DFT results

Ga substituting for Al at the 180° domain wall on (10-10) in wurtzite AlN, inversion boundary IDB* with zigzag structure, defect with q = 0, periodic wall area 93 Å² per defect by r2SCAN+rVV10 (remark: not checked against measurements) → trapping energy of the defect at the domain wall, positive if attractive 0.001 eV, magnitude of the defect energy difference between the two domains 0.000 eV
a vacancy of O at the 180° domain wall on (100) in tetragonal PbTiO3, with a and b clamped to SrTiO3, charge +2, defect at (0, 0.5, 0.5) of the non-polar parent's cell, one defect per 65 Å² of wall by r2SCAN on r2SCAN+rVV10 geometries (remark: not checked against measurements; uncorrected for its images' field, which can attract the wall) → trapping energy of the defect at the domain wall, positive if attractive 0.303 eV, magnitude of the defect energy difference between the two domains 0.001 eV
Y in place of Al at the 180° domain wall on (21-30) in wurtzite AlN, an IDB* with a kink every 2½ cells, whose step moves those kinks, charge 0, one defect per 123 Å² of wall by LDA on r2SCAN+rVV10 geometries (remark: not checked against measurements) → trapping energy of the defect at the domain wall, positive if attractive 0.105 eV, magnitude of the defect energy difference between the two domains 0.000 eV
a vacancy of O at the 180° domain wall on (100) in polar orthorhombic (Pca21) Hf0.5Zr0.5O2, with the tetragonal pattern reversed and the polar layers in register, cations ordered in planes that alternate along c, charge 0, defect at (0.25, 0.75, 0.25) of the non-polar parent's cell, 3-fold O site, one defect per 51 Å² of wall by r2SCAN+rVV10 (remark: not checked against measurements; the two domains differ here, though by symmetry they shouldn't; the wall doesn't stay at some places; the wall slides freely from some places) → trapping energy of the defect at the domain wall, positive if attractive 0.257 eV
Si on the Hf sublattice paired with a missing O atom at the 180° ferroelectric domain wall on (010) in polar orthorhombic (Pca2₁) Hf$_{0.5}$Zr$_{0.5}$O$_{2}$, with the tetragonal pattern reversed and the polar layers in register, which is locally Pbca, cations ordered in planes that alternate along c, charge 0, defect at (0, 0, 0) and (0.25, -0.25, 0.25) of the non-polar parent's cell, 3-fold O site, one defect per 53 Å² of wall by PBEsol on r2SCAN+rVV10 geometries (remark: not checked against measurements; the defect partly reverses its neighbours) → trapping energy of the defect at the domain wall, positive if attractive -0.023 eV, magnitude of the defect energy difference between the two domains 0.000 eV
interstitial O at the 180° domain wall on (010) in polar orthorhombic (Pca21) HfO2, no sign change of the tetragonal X$_{2}$⁻ mode, polar layers in register, net charge -2, defect at fractional position (0, 0, 0.5) of the nonpolar parent, wall area 53 Å² per defect by LDA on r2SCAN+rVV10 geometries (remark: not checked against measurements; the defect partly reverses its neighbours; the defect changes its form as the wall passes; a layer can be half reversed, so the wall's places are only nominal; the extra O can hold its layer partly reversed; the wall slides freely from some places; uncorrected for its images' field, which can attract the wall) → trapping energy of the defect at the domain wall, positive if attractive 0.029 eV
Al substituting for Hf at the 180° domain wall on (100) in ferroelectric orthorhombic (Pca2_1) HfO$_{2}$, no sign change of the tetragonal X$_{2}$⁻ mode, polar layers in register, net charge -1, defect at fractional position (0.5, 0, 0.5) of the nonpolar parent, wall area 51 Å² per defect by PBEsol on r2SCAN+rVV10 geometries (remark: not checked against measurements; the wall slides freely from some places; the fixed cell favours places midway through a step; the wall is held partway through a step, so it depends on the defects' spacing; uncorrected for its images' field, which can attract the wall) → trapping energy of the defect at the domain wall, positive if attractive 0.426 eV
O substituting for N at the 180° domain wall on (10-10) in wurtzite AlN, inversion boundary IDB* with zigzag structure, defect with q = +1, periodic wall area 93 Å² per defect by r2SCAN on r2SCAN+rVV10 geometries (remark: not checked against measurements; uncorrected for its images' field, which can attract the wall) → trapping energy of the defect at the domain wall, positive if attractive 0.135 eV, magnitude of the defect energy difference between the two domains 0.000 eV
Li-site Na at the (11-20) 180° domain boundary in R3c LiNbO$_{3}$, Y-wall geometry, charge state 0, defect at (0.25, 0.25, 0.25) in the paraelectric parent's rhombohedral setting, one defect per 82 Å² of wall area by r2SCAN+rVV10 (remark: not checked against measurements) → trapping energy of the defect at the domain wall, positive if attractive 0.022 eV, magnitude of the defect energy difference between the two domains 0.000 eV
(Sc_Al)₂ complex at the 180° domain wall lying in the (21-30) plane of wurtzite AlN, kinked IDB*, kink spacing 2½ cells, migrating by kink motion, charge state 0, defect at fractional coordinates (0.333, 0.667, 0) and (-0.667, -0.333, 0) of the nonpolar parent cell, one defect per 82 Å² of wall by LDA on r2SCAN+rVV10 geometries (remark: not checked against measurements) → trapping energy of the defect at the domain wall, positive if attractive 0.070 eV, magnitude of the defect energy difference between the two domains 0.000 eV
Al-site vacancy defect within a 180° ferroelectric domain wall lying in the (10-10) plane of wurtzite AlN, inversion boundary IDB* with zigzag structure, defect with q = -3, periodic wall area 185 Å² per defect by r2SCAN on r2SCAN+rVV10 geometries (remark: not checked against measurements; uncorrected for its images' field, which can attract the wall) → trapping energy of the defect at the domain wall, positive if attractive 0.694 eV, magnitude of the defect energy difference between the two domains 0.000 eV
Fe in place of Ti paired with a vacancy of O at the head-to-tail 90° domain wall on (101) in tetragonal PbTiO3, charge +1, defect at (0.5, 0.5, 0.5) and (0, 0.5, 0.5) of the non-polar parent's cell, one defect per 89 Å² of wall by PBEsol on r2SCAN+rVV10 geometries (remark: not checked against measurements; the periodic cell distorts the wall's potential step; uncorrected for its images' field, which can attract the wall) → trapping energy of the defect at the domain wall, positive if attractive 0.101 eV, magnitude of the defect energy difference between the two domains 0.118 eV
Zr substituting for Al at the 180° domain wall on (10-10) in wurtzite AlN, inversion boundary IDB* with zigzag structure, defect with q = +1, periodic wall area 185 Å² per defect by r2SCAN+rVV10 (remark: not checked against measurements; uncorrected for its images' field, which can attract the wall) → trapping energy of the defect at the domain wall, positive if attractive 0.037 eV, magnitude of the defect energy difference between the two domains 0.000 eV
Ti-site In dopant at a head-to-tail 90° domain wall on the (101) plane of tetragonal PbTiO$_{3}$, q = -1, defect at (x, y, z) = (0.5, 0.5, 0.5) in the nonpolar parent cell, 1 defect/89 Å² of DW by LDA on r2SCAN+rVV10 geometries (remark: not checked against measurements; the periodic cell distorts the wall's potential step; uncorrected for its images' field, which can attract the wall) → trapping energy of the defect at the domain wall, positive if attractive 0.105 eV, magnitude of the defect energy difference between the two domains 0.002 eV
F substituting for O at the 180° domain wall on (010) in ferroelectric orthorhombic (Pca2_1) Hf$_{0.5}$Zr$_{0.5}$O$_{2}$, with the tetragonal pattern reversed and the polar layers in register, which is locally Pbca, cations ordered in planes that alternate along c, charge +1, defect at (0.25, 0.25, 0.25) of the non-polar parent's cell, 4-fold O site, one defect per 53 Å² of wall by PBEsol on r2SCAN+rVV10 geometries (remark: not checked against measurements; uncorrected for its images' field, which can attract the wall) → trapping energy of the defect at the domain wall, positive if attractive 0.001 eV, magnitude of the defect energy difference between the two domains 0.009 eV
H in place of O at the 180° domain wall on (21-30) in wurtzite ZnO, an IDB* with a kink every 2½ cells, whose step moves those kinks, charge +1, one defect per 89 Å² of wall by r2SCAN+rVV10 (remark: not checked against measurements; uncorrected for its images' field, which can attract the wall) → trapping energy of the defect at the domain wall, positive if attractive 0.272 eV, magnitude of the defect energy difference between the two domains 0.001 eV
C substituting for N at the 180° domain wall on (10-10) in wurtzite AlN, IDB*-type zigzag wall, -2% biaxial c-plane strain, defect charge -1, wall area per defect 92 Å² by LDA on r2SCAN+rVV10 geometries (remark: not checked against measurements; uncorrected for its images' field, which can attract the wall) → trapping energy of the defect at the domain wall, positive if attractive 0.032 eV, magnitude of the defect energy difference between the two domains 0.000 eV
Mn in place of Al at the 180° domain wall on (10-10) in wurtzite AlN, the zigzag inversion boundary IDB*, charge -1, one defect per 93 Å² of wall by r2SCAN+rVV10 (remark: not checked against measurements; uncorrected for its images' field, which can attract the wall) → trapping energy of the defect at the domain wall, positive if attractive 0.040 eV, magnitude of the defect energy difference between the two domains 0.000 eV
In substituting for Ga at the 180° domain wall on (10-10) in wurtzite GaN, inversion boundary IDB* with zigzag structure, defect with q = 0, periodic wall area 99 Å² per defect by PBEsol on r2SCAN+rVV10 geometries (remark: not checked against measurements) → trapping energy of the defect at the domain wall, positive if attractive 0.007 eV, magnitude of the defect energy difference between the two domains 0.000 eV
N substituting for O at the 180° domain wall on (010) in ferroelectric orthorhombic (Pca2_1) ZrO$_{2}$, Pbca-like wall, tetragonal distortion reversed, polar layers in registry, charge state -1, defect at (0.25, 0.75, 0.25) in the nonpolar parent cell, 3-fold coordinated O site, one defect per 54 Å² of wall area by r2SCAN+rVV10 (remark: not checked against measurements; uncorrected for its images' field, which can attract the wall) → trapping energy of the defect at the domain wall, positive if attractive 0.050 eV, magnitude of the defect energy difference between the two domains 0.001 eV
co-substituted B_Al–O_N pair at the 180° (10-10) DW in wurtzite-phase AlN, IDB* (zigzag) domain wall, defect charge +1, positions (0.333, 0.667, 0) and (-0.333, 0.333, 0) in units of the non-polar parent lattice vectors, 93 Å² of wall per defect by r2SCAN+rVV10 (remark: not checked against measurements; uncorrected for its images' field, which can attract the wall) → trapping energy of the defect at the domain wall, positive if attractive 0.351 eV, magnitude of the defect energy difference between the two domains 0.000 eV
Ca substituting for Hf at the 180° domain wall on (010) in ferroelectric orthorhombic (Pca2_1) Hf$_{0.5}$Zr$_{0.5}$O$_{2}$, Pbca-like wall with tetragonal mode reversed and polar layers in registry, layered cation order along c, q = -2, defect at (0, 0, 0) in the nonpolar parent cell, one defect per 53 Å² of wall by r2SCAN+rVV10 (remark: not checked against measurements; uncorrected for its images' field, which can attract the wall) → trapping energy of the defect at the domain wall, positive if attractive 0.069 eV, magnitude of the defect energy difference between the two domains 0.000 eV
La on the Zr sublattice paired with a missing O atom at the 180° ferroelectric domain wall on (100) in polar orthorhombic (Pca2₁) ZrO$_{2}$, with the tetragonal pattern reversed and the polar layers in register, charge +1, defect at (0, 0, 0) and (0.25, -0.25, -0.25) of the non-polar parent's cell, 3-fold O site, one defect per 51 Å² of wall by HSE06 on r2SCAN+rVV10 geometries (remark: not checked against measurements; the wall slides freely from some places; the wall is held partway through a step, so it depends on the defects' spacing; uncorrected for its images' field, which can attract the wall) → trapping energy of the defect at the domain wall, positive if attractive 0.940 eV
La on the Hf sublattice paired with a missing O atom at the 180° ferroelectric domain wall on (100) in polar orthorhombic (Pca2₁) HfO$_{2}$, with the tetragonal pattern reversed and the polar layers in register, charge +1, defect at (0, 0, 0) and (0.25, -0.25, 0.25) of the non-polar parent's cell, 3-fold O site, one defect per 51 Å² of wall by PBEsol on r2SCAN+rVV10 geometries (remark: not checked against measurements; the defect's form is only metastable; the wall slides freely from some places; uncorrected for its images' field, which can attract the wall) → trapping energy of the defect at the domain wall, positive if attractive 1.363 eV